* CdZn2O3 [Cc]: hybrid DFT (HSE06) magnetic moment 0.00 Bohr magnetons per atom